DFT results

We ran r2SCAN with spin-orbit coupling, ΔSCF scaled to measurement on langasite-type ZrGa5La3O14 and found that its position of the A absorption band of Bi³⁺ is 4.296 eV.